DFT results

## (11-20) CNNb2 surface (P3m1), 6.5 Å film
r²SCAN results
remark: doubtful: it includes the strain energy of another functional's geometry
surface energy per unit area: 1.6 J/m^2

## GeSe6Sn2 (P-31m), nanosheet, 1 layer
PET-OMAD-S+D3(BJ) (machine-learned potential) results
enthalpy of formation: -0.2 eV per atom

## (110) FeRu surface (Pm-3m), 6.3 Å film
CHGNet 0.3.0 (machine-learned potential) results
surface energy per unit area: 1.2 J/m^2

## Ga3In2Sb5 (Cm), neutral V_{In} (site 2 of 2), 30-atom cell
PBE results
mean outward NN displacement Δr around the defect: -0.476 Å
greatest distance moved by any host atom: 0.546 Å

## RuPdSi4 (R-3m), Ge substituting for Si (10-fold site), 1 in 16
MACE-MPA-0 (machine-learned potential) results
substitution energy: 0.3 eV

## CdMgO4Pb2 (I4mm)
r2SCAN+rVV10 results
m_e*: 0.38 m0

## gallium monosulfide (R-3m), nanosheet, 1 layer
LDA results
electron affinity: 4.0 eV

## CuMg6Sb (Amm2), Cd_{Mg} (next to 2 Cu and 10 Mg), 16.7% Cd
rSCAN results
density of electronic states g(E) within roughly 0.4 eV on either side of the Fermi level: 0.289 states/eV per atom

## VO2, (100) film, about 9 Å thick, with Se for the outermost O
RPBE results
calculated energy gap: 0.0 eV

## (11-20) nickel monoaluminide surface (R-3m), 6.8 Å film
PBEsol results
density of electronic states g(E) within roughly 0.2 eV on either side of the Fermi level: 0.670 states/eV per atom

## (10-10) caesium cadmium bromide surface (P6_3/mmc), 6.6 Å film
r²SCAN results
surface energy per unit area: 0.1 J/m^2

## (11-20) Ba2Si6Sr surface (P-3m1), 8.0 Å film
PBEsol results
remark: doubtful
density of electronic states g(E) within roughly 0.2 eV on either side of the Fermi level: 0.331 states/eV per atom

## (010) IrMoO5 surface (Amm2), 3.9 Å film
r²SCAN results
density of electronic states g(E) within roughly 0.2 eV on either side of the Fermi level: 0.238 states/eV per atom

## SnGeBi4Te8 (P-1), sheet, 1 layer
LDA results
remark: doubtful: it includes the strain energy of another functional's geometry
enthalpy of formation: -0.1 eV per atom

## (001) GeSn surface (Pmma), 12.5 Å film, hydrogen-capped
PBE results
workfunction: 4.6 eV

## TiS2 (P-3m1), sheet, 1 layer
LDA results
remark: doubtful
workfunction: 5.9 eV

## zirconium mononitride (P6_3/mmc), neutral V_{Zr}, 36-atom cell
PBE results
mean outward NN displacement Δr around the defect: 0.110 Å
greatest distance moved by any host atom: 0.112 Å

## ZnSiCS (R3m), (11-20) surface, 9.9 Å film
PET-OMat-S (machine-learned potential) results
surface energy per unit area: 0.6 J/m^2

## WSeS (P-6m2), Sb substituting for S (site 1 of 2), 1 in 12
PBE results
remark: doubtful: it includes the strain energy of another functional's geometry
substitution energy: 2.8 eV

## MgO (Fm-3m), (001) surface, 12.6 Å film
HSE06 results
VBM depth below vacuum: 6.4 eV
lab value: MgO (Fm-3m): ionisation energy = 6.7 eV (MIES)

## Hf5N6Zr (P-62m)
PET-MAD-S 1.6 (machine-learned potential) results
remark: without LO-TO splitting
highest-frequency Γ mode without LO–TO splitting: 635 1/cm

## C3GeSn3Zr (R3m)
PBE results
alloy formation enthalpy from the P-43m parent compounds Sn4GeC3 and Zr4GeC3: -3.113 meV atom⁻¹

## Ta2NbC3 (P-3m1), (10-10) surface, 8.1 Å film
PBE results
density of electronic states g(E) within roughly 0.2 eV on either side of the Fermi level: 0.358 states/eV per atom

## cobalt monoaluminide (P2_13), Si_{Al}, 25% Si
PBE results
density of electronic states g(E) within roughly 0.4 eV on either side of the Fermi level: 0.841 states/eV per atom